Computed values

otherwise clean silicon(001)-2×1 with one germanium atom in the nearest like top site not bonded to the site, reaction SiH2Cl* → SiHCl* + H* (decomposition of an adsorbed fragment; the group's H moves to a surface Si atom that is three or more bonds from its site, and its Si atom bonds to a surface Ge atom that is two bonds from its site) at the two atoms of one dimer (Si-SiH2Cl and Si-Cl), 2.36 nm² surface cell | transition-state theory on HSE06-D3(BJ)//r²SCAN+rVV10 (remark: r2SCAN+rVV10 missed its lab check on barriers; a bare dimer is flat rather than buckled in some state; a spin crossing wasn't calculated; a structure isn't fully relaxed) | log10 of the rate constant of crossing the barrier in s⁻¹ (400 °C): 6.2 | log10 of the rate constant of crossing the barrier in s⁻¹ (600 °C): 7.8 | log10 of the rate constant of crossing the barrier in s⁻¹ (800 °C): 8.7 | log10 of the rate constant of crossing the barrier in s⁻¹ (1000 °C): 9.4
α-cristobalite SiO2(101) with 4.9 Q3 silanols (single Si-OH) per nm², reaction O-H* + Si(nPr)(OMe)3 → O-Si(OMe)3* + C3H8 (first ligand exchange), 1.63 nm² surface cell | transition-state theory on ωB97M-V//r²SCAN+rVV10 (remark: r2SCAN+rVV10 missed its lab check on barriers; a higher saddle may lie on the way) | log10 of the rate constant of crossing the barrier in s⁻¹ (from the adsorbed state, 100 °C): -16.4 | log10 of the rate constant of crossing the barrier in s⁻¹ (from the adsorbed state, 200 °C): -10.4 | log10 of the rate constant of crossing the barrier in s⁻¹ (from the adsorbed state, 300 °C): -6.5 | log10 of the rate constant of crossing the barrier in s⁻¹ (from the adsorbed state, 400 °C): -3.7
β-Si3N4(0001) with 6.0 NH2 and 6.0 NH per nm², etch step (*N)2(*NH)Si(NH2) + HF(g) + HF(g) → (*N)2(*NH)SiF + HF(g) + NH3(g) (HF replacing NH2, with a second HF as the proton's relay), 1.50 nm² cell | transition-state theory on HSE06-D3(BJ)//r²SCAN+rVV10 (remark: r2SCAN+rVV10 missed its lab check on barriers; a higher saddle may lie on the way; the saddle covers only a later part of the step) | log10 of the rate constant of crossing the barrier in s⁻¹ (from an intermediate, 25 °C): -8.3 | log10 of the rate constant of crossing the barrier in s⁻¹ (from an intermediate, 250 °C): 0.7 | log10 of the rate constant of crossing the barrier in s⁻¹ (from an intermediate, 600 °C): 5.6
H-covered Si(110), reaction SnCl4(g) + H* → SnCl3* + HCl(g) (exchange with a surface group; the two bonds swap partners) at a surface Si atom, 1.25 nm² cell | transition-state theory on HSE06-D3(BJ)//r²SCAN+rVV10 (remark: not checked against measurements) | log10 of the rate constant of crossing the barrier in s⁻¹ (from the adsorbed state, 800 °C): 4.7 | log10 of the rate constant of crossing the barrier in s⁻¹ (from the adsorbed state, 1000 °C): 6.0